1. intermetallic Mg2PdBi (space group P4/mmm, No. 123): r2SCAN+SOC density of states N(E) averaged over approximately E_F ± 0.4 eV 0.351 states/eV per atom
2. 1T-SiTe2 (space group P-3m1): HSE06+D3(BJ) (remark: doubtful) density of states N(E) averaged over approximately E_F ± 0.4 eV 0.294 states/eV per atom
3. HfZrO (hafnium zirconium oxide) (space group P3m1, No. 156): DFT-HSE06 density of states N(E) averaged over approximately E_F ± 0.4 eV 0.211 states/eV per atom, VRH shear modulus G 114.5 GPa, Young's modulus (Voigt–Reuss–Hill average) 284.2 GPa, second-order elastic constant C11 340.0 GPa, second-order elastic constant C12 101.3 GPa, second-order elastic constant C13 110.7 GPa
4. W3Ti5Si8 (space group Pmm2), neutral Ti vacancy (site 3 of 3), 32-atom cell: HISS+SOC density of states N(E) averaged over approximately E_F ± 0.4 eV 0.361 states/eV per atom
5. intermetallic CrIr3 (space group P63/mmc, No. 194): rVV10 density of states N(E) averaged over approximately E_F ± 0.4 eV 0.855 states/eV per atom, spin polarization near the Fermi level 18.38 %, largest on-site spin moment 0.681 μB
6. TaNbVN3 (tantalum niobium vanadium nitride) (space group P3m1, No. 156), C substituting for N (next to 3 Nb and 3 Ta), x_C = 8.33%: DFT-HSE06 density of states N(E) averaged over approximately E_F ± 0.4 eV 0.203 states/eV per atom
7. Cu3Si (copper silicide) (space group C2/m, No. 12): DFT-r2SCAN density of states N(E) averaged over approximately E_F ± 0.4 eV 0.288 states/eV per atom
8. RuRh4 (space group C2/m), neutral Rh vacancy, 30-atom cell: HISS density of states N(E) averaged over approximately E_F ± 0.4 eV 0.808 states/eV per atom